O₂V(M) by r²SCAN+U => mass density 4.66 g/cc [lab value: density 4.65 g/cm³]